Computed values

We ran transition-state theory on rev-vdW-DF2//r2SCAN+rVV10 on HfCl4 adsorbed on a full inhibitor layer of ethanol (bound by EtOH → C2H5O* + ½ H2; 4.7 per nm²), less one molecule per cell, on clean Cu(111) surface (1.48 nm² periodic slab model) (remark: not checked against measurements; includes a rearrangement of the surface; the inhibitors move aside, over an unknown barrier; with estimated vibrations) and found that its Arrhenius E_a for molecular desorption at 250 °C is 2.05 eV, its base-10 logarithm of the rate constant for desorption of the intact molecule in s⁻¹ at 150 °C is -7.6, its base-10 logarithm of the rate constant for desorption of the intact molecule in s⁻¹ at 250 °C is -2.9 and its base-10 logarithm of the rate constant for desorption of the intact molecule in s⁻¹ at 350 °C is 0.3.
When the reaction Zr* + 4 F* + HI(g) → Zr vacancy + ZrF3I(g) + HF(g) at a top Zr atom (originally bonded to already come out onto the surface, 6.4 Å from its site, and has 6 F) on fluorine-terminated m-ZrO2(-111) with a F surface density of 18.0 nm⁻² (rebuilt surface geometry, in-plane cell area 1.33 nm²) is calculated with HSE06-D3(BJ)//r2SCAN+rVV10 (remark: r2SCAN+rVV10 missed its lab check on which materials etch; the surface has many rebuilt forms, and lower ones may exist; the surface is metastable, as it has a lower form), the overall reaction energy per removed atom is 2.69 eV.
We ran transition-state theory on optB88-vdW//r2SCAN+rVV10 on the reaction Ru(C6H6)(chd) → Ru(chd)* + C6H6* (Ru(C6H6)(chd) = (benzene)(1,3-cyclohexadiene)ruthenium) at a full inhibitor layer of butanethiol (bound by BuSH → C4H9S* + ½ H2; 5.7 per nm²) on clean Ru(0001) surface (1.57 nm² supercell, gas pressure 10 Pa) (remark: not checked against measurements; a surface atom is drawn up, over an unknown barrier; from a constrained structure, not a true saddle; the final products' energy is unknown; the top may be a constrained point on the way into the layer; with estimated vibrations) and found that its log₁₀ of the net reaction rate per surface site (s⁻¹) at 150 °C, side reactions ignored is -76.9, its log₁₀ of the net reaction rate per surface site (s⁻¹) at 250 °C, side reactions ignored is -62.5 and its log₁₀ of the net reaction rate per surface site (s⁻¹) at 350 °C, side reactions ignored is -52.6.
We ran RPBE//rev-vdW-DF2 on Cl transfer from adsorbed SiCl2F2 to the Si/Ti-terminated C54-TiSi2(131) surface (unit cell with a < b < c) to give SiClF2* and Cl* and found that its transition-state energy relative to the adsorbed reactant is 0.34 eV and its energy of the activated complex relative to the reactant in the gas phase is 0.35 eV.
We ran scalar-relativistic r2SCAN on an isolated pair of neutral Ar and Pt atoms (lowest electronic state found, classical scattering by the repulsive part of the potential, by centre-of-mass energy) (remark: not checked against measurements) and found that its transport cross section at 100 eV is 4.19 Å², its transport cross section at 300 eV is 2.65 Å², its transport cross section at 1000 eV is 1.47 Å² and its transport cross section at 3000 eV is 0.761 Å².
When an Al atom (bonded to 4 O at 1.73 to 1.84 Å; 3.1 Å from the defect's centre; 2.9 Å into the amorphous Al2O3 from the interface) at interstitial H (charge -1; 2.2 Å into the amorphous Al2O3 from the interface) in a stack of amorphous Al2O3 film on amorphous SiO2 is calculated with HSE06 ΔSCF (remark: atoms' shifts narrowly missed their lab check; one small model of the interface; includes a wider rearrangement of the stack; the frozen core made Al's shifts 12% off in test molecules), the Al 2p CLS vs. the same atom with the defect absent is 0.22 eV.
We ran RPBE//rev-vdW-DF2 on RuH2(PF3) adsorbed on Ru/Si-terminated CsCl-type RuSi(110) (remark: the same calculation in rev-vdW-DF2 missed its lab check) and found that its formation energy referenced to solid Ru and gas-phase HF, PH3 and H2 is -1.44 eV.
When gaseous CF3CHF (name: 1,2,2,2-tetrafluoroethyl radical) is calculated with PBE0-D3(BJ)//ωB97X-D3(BJ) (remark: this method's mean absolute error is over its lab check's limit), the adiabatic electron affinity (AEA) is 1.28 eV.
We ran ωB97M-V//ωB97X-D3(BJ) on electron-impact ion-pair formation from gas-phase BiH3 giving BiH2⁺ and H⁻ (remark: not checked against measurements) and found that its thermochemical threshold at 0 K is 9.88 eV.
We ran HSE06 on r2SCAN geometries on an O atom (neighbours Ga at 1.88 Å (which has 4 O), Zn at 2.06 Å (4 O), In at 2.11 Å (5 O); 2.51 Å from the defect) at an O vacancy holding two H (charge +1; as two H on metals; the missing O was bonded to 1 Ga and 2 Zn; nearest metals Ga at 1.9 Å, Zn at 2.0 Å, Zn at 2.2 Å, Zn at 3.2 Å and Ga at 3.3 Å) in non-crystalline In–Ga–Zn oxide with [In]:[Ga]:[Zn] = 1:1:2 (remark: a learned potential made the glass; the structure isn't a minimum in HSE06; this form is never the stable one in HSE06) and found that its ¹⁷O isotropic hfcc is -8.6 MHz, its ¹⁷O hyperfine principal value (smallest in magnitude) is 4.7 MHz, its principal ¹⁷O HFCC (middle in magnitude) is 4.9 MHz and its ¹⁷O hyperfine coupling A_zz (largest-magnitude principal value) is -35.6 MHz.
We ran HSE06 hybrid DFT on silicon-site zinc in sinoite (N2OSi2) (charge 0, spin 1, about C1 symmetry, nucleus: Si with 1 O at 1.62 Å and 3 N at 1.71 to 1.74 Å, 1.74 Å from the atom with the most spin, mean of 2 alike) (remark: the isotropic part lacks core polarization) and found that its isotropic hyperfine interaction with the ²⁹Si nucleus is 13.3 MHz and its anisotropic ²⁹Si hyperfine constant b (A∥ = a + 2b) is 0.12 MHz.
We ran PBEsol + Boltzmann transport with a constant mean free path on Pt5GaP (platinum gallium phosphide) (P4/mmm) (r2SCAN-optimized geometry) (remark: the same calculation in r2SCAN missed its lab check; the lattice has imaginary phonons at 295 K in one or more functionals; a component's sign depends on the scattering that is assumed) and found that its 295 K ordinary Hall coeff. (low field, B along a, − for electrons, + for holes) is -3.99 ×10⁻¹⁰ m³/C, its low-field ordinary Hall coefficient R_H at 295 K for B ∥ c is 20.7 ×10⁻¹⁰ m³/C and its directional mean of the ordinary Hall coefficient for ω_cτ ≪ 1 at 295 K (R_H < 0 for electrons) is 4.24 ×10⁻¹⁰ m³/C.
When the reaction of adsorbed SiH4 with adsorbed F to give adsorbed SiH3 and HF on silicon-terminated PtSi(011) (lattice constants b < a < c) is calculated with rev-vdW-DF2 (remark: not checked against measurements), the surface reaction energy ΔE, each adsorbate in its own cell is 0.89 eV.
We ran r2SCAN+rVV10 on interstitial Na in zinc-blende InP (F-43m) and found that its Bader charge of the Na atom in charge state +1 is 0.79 e.
When the loss of one H atom from adsorbed CH3CH2CH3 to the Ni/Si-terminated NiSi(111) surface, leaving CH3CHCH3* and H* is calculated with harmonic transition-state theory on RPBE//rev-vdW-DF2, the 300 °C reverse rate constant per site at unit coverages, log10(k/s⁻¹) is -3.5 and the log10 of the reactive sticking coefficient at 300 °C is -15.8.
We ran ωB97M-V/SMD//B3LYP-D4 on the aqueous oxidation of the Si-Si bond of SiH(OH)-SiH2 in the ring SiH(OH)(SiH2)4 (a cluster model of amorphous silicon) by HO2⁻ (3 further explicit waters, etchant at 1 mol/L, multistep oxidation) (remark: this method missed its lab check) and found that its Gibbs free energy of the reactant complex relative to the separated reactants at 25 °C is -14.3 kJ mol⁻¹, its ΔG of TS1 for Si-O bond formation at 25 °C with respect to the separate reactants is 11.5 kJ mol⁻¹, its Gibbs free energy of the intermediate (adduct) relative to the separated reactants at 25 °C is -10.6 kJ mol⁻¹, its G_rel of TS2 (Si–O formation + Si–Si scission + O–O scission + H transfer, 25 °C, zero at isolated reactants) is 5.6 kJ mol⁻¹ and its ΔG(separated reactants → product complex) at 25 °C is -539.0 kJ mol⁻¹.